We ran r²SCAN on Fr2KScCl6 [Fm-3m] and found that its formation energy is -2.39 eV/atom.
When hexagonal Co3Ni [P-6m2] is calculated with WC, the formation energy is 0.00 eV/atom.